We ran PBE+D3(BJ) on Br4Cl2F6Ti3 (C2/m) (remark: doubtful: the cell and its end members may not have kept one structure) and found that its alloy formation enthalpy from the Cmmm parent compounds TiF2Cl2 and TiF2Br2 is 0.244 meV per atom.